Computed values

ωB97X-D3(BJ) gives the reactant adduct in the vapor-phase protolysis step Nb(OH)2F3 + H2O → Nb(OH)3F2 + HF (spin-zero state) a r(H–F) for the bond made in the reaction of 2.46 angstrom and a Mayer bond order (MBO) of the H–F bond created during the reaction of 0.00.
ωB97X-D3(BJ) predicts that the transition state for the gas-phase protolysis reaction WOF3I + HI → WOF2I2 + HF (reaction path with spin multiplicity 1) has a r_H–F (forming bond) of 1.19 angstrom and a Mayer bond index for the forming H-F bond of 0.40.